Calculated properties

RuW3 (Immm), using the V3Ru cell parameters by LDA -> D(E) averaged from about 0.2 eV below to about 0.2 eV above E_F 0.718 states/eV per atom, mean Fermi speed 5.241 10⁵ m/s
Ba3Si5 (P-62m) by LDA -> D(E) averaged from about 0.2 eV below to about 0.2 eV above E_F 0.357 states/eV per atom
PtTe (R-3m), +1.2% [1-100] uniaxial strain by rVV10 -> D(E) averaged from about 0.2 eV below to about 0.2 eV above E_F 0.515 states/eV per atom, mean Fermi speed 7.321 10⁵ m/s, strain energy 0.858 meV/atom, σ (uniaxial, tension positive) 0.918 GPa
nickel monosilicide (Pmmn) by vdW-DF3-opt2 -> D(E) averaged from about 0.2 eV below to about 0.2 eV above E_F 0.276 states/eV per atom, mean Fermi speed 5.895 10⁵ m/s
WC-type osmium monoboride by PBEsol -> D(E) averaged from about 0.2 eV below to about 0.2 eV above E_F 0.266 states/eV per atom, mean Fermi speed 7.400 10⁵ m/s, VRH shear modulus G 226.0 GPa, VRH Young's modulus 566.8 GPa, second-order elastic constant C11 659.4 GPa, second-order elastic constant C12 225.8 GPa
Ga5IrSc3 (P-62m) by PBEsol -> D(E) averaged from about 0.2 eV below to about 0.2 eV above E_F 0.360 states/eV per atom, VRH shear modulus G 69.27 GPa, VRH Young's modulus 172.1 GPa, second-order elastic constant C11 186.9 GPa, second-order elastic constant C12 58.89 GPa, second-order elastic constant C13 79.94 GPa
Ni2P2Zr (I4/mmm) by SCAN -> D(E) averaged from about 0.2 eV below to about 0.2 eV above E_F 0.343 states/eV per atom
Al5Ge3 (Cmmm) by HISS+SOC (remark: doubtful: it relaxed to a cell whose proportions differ from the given one's by over 8%) -> D(E) averaged from about 0.2 eV below to about 0.2 eV above E_F 0.312 states/eV per atom
CrB-type strontium monosilicide by LDA -> D(E) averaged from about 0.2 eV below to about 0.2 eV above E_F 0.393 states/eV per atom
ZnZr2Sn (I4/mmm) by r2SCAN -> D(E) averaged from about 0.2 eV below to about 0.2 eV above E_F 0.578 states/eV per atom, mean Fermi speed 4.806 10⁵ m/s, Drude plasma energy ħω_p averaged over directions 4.510 eV, in-plane Drude plasma frequency 4.888 eV, intraband plasma frequency ω_p (E ∥ c) 3.637 eV, directionally averaged resistivity–mean free path product 13.10 10⁻¹⁶ Ω m²
CaGeSiZn2 (I-4m2) by GAM -> D(E) averaged from about 0.2 eV below to about 0.2 eV above E_F 0.123 states/eV per atom
GeLuS (P4/nmm) by AM05+U -> D(E) averaged from about 0.2 eV below to about 0.2 eV above E_F 0.303 states/eV per atom
B2 InRh, biaxial ε_∥ = -3%, (001) plane by WC -> D(E) averaged from about 0.2 eV below to about 0.2 eV above E_F 0.326 states/eV per atom, mean Fermi speed 6.919 10⁵ m/s
Mo2NbTa3 (P4/mmm) by HISS+SOC -> D(E) averaged from about 0.2 eV below to about 0.2 eV above E_F 0.746 states/eV per atom
Pt2Re (Cmcm) by HISS -> D(E) averaged from about 0.2 eV below to about 0.2 eV above E_F 0.423 states/eV per atom
Ti4MoWC4 (Pm), +1.5% biaxial strain in the (001) plane, other dimensions held by HSE06 -> D(E) averaged from about 0.2 eV below to about 0.2 eV above E_F 0.218 states/eV per atom, strain energy 9.751 meV/atom, average in-plane stress (σ_xx + σ_yy)/2 (tensile > 0) 8.648 GPa
Ca2CuNSn (P4/mmm) by HSE06 -> D(E) averaged from about 0.2 eV below to about 0.2 eV above E_F 0.445 states/eV per atom
AsGa2InN2 (P3m1) by r²SCAN+D4 -> D(E) averaged from about 0.2 eV below to about 0.2 eV above E_F 0.079 states/eV per atom
AlGeLaZn2 (Imm2) by v2-sregTM -> D(E) averaged from about 0.2 eV below to about 0.2 eV above E_F 0.350 states/eV per atom
Hf3MoRu2 (P4/mmm) by rMS-RPBEl -> D(E) averaged from about 0.2 eV below to about 0.2 eV above E_F 0.646 states/eV per atom
ScZrTe (P4/nmm) by mBEEF -> D(E) averaged from about 0.2 eV below to about 0.2 eV above E_F 0.616 states/eV per atom
HfZrMoRh (P4mm), at 6 GPa by r2SCAN -> D(E) averaged from about 0.2 eV below to about 0.2 eV above E_F 0.773 states/eV per atom, mean Fermi speed 3.511 10⁵ m/s
Ti2Te (P63/mmc) by r2SCAN -> D(E) averaged from about 0.2 eV below to about 0.2 eV above E_F 0.714 states/eV per atom
Ni6TaV (Cmmm), +3% [100] uniaxial strain by PBEsol -> D(E) averaged from about 0.2 eV below to about 0.2 eV above E_F 0.566 states/eV per atom, strain energy 9.187 meV/atom, σ (uniaxial, tension positive) 8.332 GPa
Sc2SeI4 (I4/mmm) by LDA -> D(E) averaged from about 0.2 eV below to about 0.2 eV above E_F 1.156 states/eV per atom
Pt2SrZr2 (I4/mmm) by vdW-DF-C09 -> D(E) averaged from about 0.2 eV below to about 0.2 eV above E_F 0.538 states/eV per atom
C3Nb3TiW2 (R3) by HSE12 -> D(E) averaged from about 0.2 eV below to about 0.2 eV above E_F 0.309 states/eV per atom
SiY5 (C2/m) by LDA -> D(E) averaged from about 0.2 eV below to about 0.2 eV above E_F 1.302 states/eV per atom
AlSi2Y2 (Immm) by optB88-vdW -> D(E) averaged from about 0.2 eV below to about 0.2 eV above E_F 0.503 states/eV per atom
BaCu2Ni (R-3m) by r2SCAN -> D(E) averaged from about 0.2 eV below to about 0.2 eV above E_F 0.550 states/eV per atom, mean Fermi speed 4.713 10⁵ m/s, Drude plasma energy ħω_p averaged over directions 4.542 eV, in-plane Drude plasma frequency 5.161 eV, intraband plasma frequency ω_p (E ∥ c) 2.935 eV, directionally averaged resistivity–mean free path product 13.78 10⁻¹⁶ Ω m²
GeNi4Si (P4mm) by PBEsol -> D(E) averaged from about 0.2 eV below to about 0.2 eV above E_F 0.251 states/eV per atom, Drude plasma energy ħω_p averaged over directions 3.089 eV, in-plane Drude plasma frequency 3.203 eV, intraband plasma frequency ω_p (E ∥ c) 2.848 eV, directionally averaged resistivity–mean free path product 24.57 10⁻¹⁶ Ω m², ρ_0λ within the basal plane 21.92 10⁻¹⁶ Ω m²
Ir3In2Al (P4/mmm), +3.6% biaxial strain in the (001) plane, other dimensions held by HSE06 -> D(E) averaged from about 0.2 eV below to about 0.2 eV above E_F 0.270 states/eV per atom, strain energy 54.03 meV/atom, average in-plane stress (σ_xx + σ_yy)/2 (tensile > 0) 14.07 GPa